Computed values

Task: estimate the the RPA on a reaction (on r²SCAN's orbitals, with some energies from r²SCAN) result for Pt3Ir3Zr2 [Pmmm] (reaction: uptake_N2) (remark: from its rivals).
Answer: energy given off on taking up N2 by the RPA 0.92 eV per molecule